Within GGA-PBEsol, ordered RuAl2.25In0.75 (space group P2/m) (remark: doubtful: the cell and its end members may not have kept one structure) is found to have an E_mix (ref. RuIn3 and RuAl3, both P42/mnm) of 25.96 meV per atom.